Calculated properties

the gas-phase dissociative electron attachment e⁻ + Se(NCO)2 → Se(NCO)⁻ + NCO
functional: CCSD(T)//ωB97X-D3(BJ)
remark: not checked against measurements
0 K thermochemical limit for the reaction: -0.12 eV

gas-phase ion-pair formation e⁻ + SbMe2(SMe) → SbMe2⁺ + SMe⁻ + e⁻
functional: B2GP-PLYP-D3(BJ)//ωB97X-D3(BJ)
remark: not checked against measurements
0 K thermochemical limit for the reaction: 8.28 eV

gas-phase EI fragmentation TiH2 + e⁻ → [TiH]⁺ + H + 2e⁻
functional: ωB97M-V//ωB97X-D3(BJ)
remark: not checked against measurements
0 K thermochemical limit for the reaction: 9.25 eV

Cr⁺ + Br⁻ ion-pair channel in gas-phase electron–CrBr collisions
functional: CCSD(T)//ωB97X-D3(BJ)
remark: not checked against measurements
0 K thermochemical limit for the reaction: 6.83 eV

dissociation of an isolated TaH2F3 molecule into TaH2F2 and F⁻ upon capture of a free electron
functional: CCSD(T)//ωB97X-D3(BJ)
remark: not checked against measurements
0 K thermochemical limit for the reaction: 2.42 eV

reaction NbF5(CO)(g) + e⁻ → NbF5⁺(g) + CO(g) + 2e⁻
functional: ωB97M-V//ωB97X-D3(BJ)
remark: not checked against measurements
0 K thermochemical limit for the reaction: 13.54 eV

gas-phase dissociative ionization e⁻ + In(EtCp)Me → InMe⁺ + EtCp + 2 e⁻
functional: B2GP-PLYP-D3(BJ)//ωB97X-D3(BJ)
remark: not checked against measurements
0 K thermochemical limit for the reaction: 8.54 eV

the gas-phase ion-pair formation e⁻ + EtNH2 → C2H5⁺ + NH2⁻ + e⁻, parent molecule: ethylamine
functional: ωB97M-V//ωB97X-D3(BJ)
remark: not checked against measurements
0 K thermochemical limit for the reaction: 10.92 eV

electron ionization of gaseous CuCl(PF3) with neutral loss of CuCl to leave PF3⁺ and 2 free electrons
functional: B2GP-PLYP-D3(BJ)//ωB97X-D3(BJ)
remark: not checked against measurements
0 K thermochemical limit for the reaction: 12.98 eV

the gas-phase dissociative ionization e⁻ + V(O)Me2 → V(O)Me + CH3⁺ + 2 e⁻
functional: ωB97M-V//ωB97X-D3(BJ)
remark: not checked against measurements
0 K thermochemical limit for the reaction: 12.18 eV

gas-phase DEA reaction MoO2S + e⁻ → MoOS⁻ + O
functional: CCSD(T)//ωB97X-D3(BJ)
remark: not checked against measurements; a large triples correction
0 K thermochemical limit for the reaction: 3.58 eV

gas-phase ion-pair formation e⁻ + SiMe3Br → SiMe3⁺ + Br⁻ + e⁻
functional: ωB97M-V//ωB97X-D3(BJ)
remark: not checked against measurements
0 K thermochemical limit for the reaction: 7.17 eV

dissociation of an isolated FeBr(CO)2 molecule into Fe(CO)2 and Br⁻ upon capture of a free electron
functional: PBE0-D3(BJ)//ωB97X-D3(BJ)
remark: not checked against measurements; the double hybrid and the other functionals disagree; a ground state's spin is unsure
0 K thermochemical limit for the reaction: 0.43 eV

the gas-phase dissociative ionization e⁻ + BCl2(NMe3) → BCl2 + NMe3⁺ + 2 e⁻
functional: B2GP-PLYP-D3(BJ)//ωB97X-D3(BJ)
remark: not checked against measurements
0 K thermochemical limit for the reaction: 9.15 eV

the gas-phase dissociative electron attachment e⁻ + AsBr3 → AsBr2 + Br⁻
functional: CCSD(T)//ωB97X-D3(BJ)
remark: not checked against measurements
0 K thermochemical limit for the reaction: -0.78 eV

the gas-phase ion-pair formation e⁻ + SiMe2(CF3) → SiMe(CF3)⁻ + CH3⁺ + e⁻
functional: ωB97M-V//ωB97X-D3(BJ)
remark: not checked against measurements
0 K thermochemical limit for the reaction: 11.08 eV